Crystal, Symmetry, Case, Theory, Remark, Result
ZnZrNb2O8, P2, "O vacancy, site 2e at 0.28 0.8 0.81", HSE, further charges may be stable, (+2/+1) double donor level above the valence band 3.63 eV; (+2/+1) double donor level below the conduction band 1.23 eV; (+1/0) donor level above the valence band 3.74 eV; (+1/0) donor level below the conduction band 1.11 eV
Mn2FeAl (011) surface, Imm2, "top layer Mn, then Mn and Fe and, on the other side, top layer Al, then Fe", r²SCAN, -, average surface energy of the two slab faces 2.15 J/m2; half the trace of the mean surface stress tensor (tensile positive) 1.0 N/m
NbFeSb half-Heusler, -, substitutional O impurity at the Sb site (OSb), r2SCAN with HSE06 band edges, further charges may be stable, (−1/−3) transition level above the valence band 1.02 eV; (−1/−3) transition level below the conduction band 0.24 eV
ordered CaMg0.5Zn2.5, Cmcm, "neutral Ca vacancy defect (VCa), Wyckoff position 4a at (0, 0, 0), Ca-rich limit", r²SCAN, -, E_f 1.27 eV
Hg2GeO4, Fddd, substitutional Sb impurity at the Ge site (SbGe), HSE, -, (+1/0) donor level above the valence band 2.24 eV; (+1/0) donor level below the conduction band 0.04 eV
NaPbB5O9, P21/c, "H at an interstitial site (H_i), at the allowed chemical potentials that minimize its formation energy", r2SCAN with HSE06 band edges, -, formation energy with the Fermi level at midgap 1.08 eV
SrAl2Sb2O7, R32, "substitutional Te impurity at the Sb site (TeSb), at the allowed chemical potentials that minimize its formation energy", r2SCAN with HSE06 band edges, -, ΔE_f(q = +1) with the Fermi energy at the VBM -0.55 eV; ΔE_f(q = 0) with the Fermi energy at the VBM 2.62 eV; ΔE_f(q = -1) with the Fermi energy at the VBM 6.21 eV; ΔE_f(q = -2) with the Fermi energy at the VBM 10.16 eV; ΔE_f(q = -3) with the Fermi energy at the VBM 14.36 eV
cubic perovskite BaTiO3 (110) surface, -, "top layer a half-occupied layer of O, then BaTiO, from the bulk band edges", HSE, -, E_vac − E_VBM 6.92 eV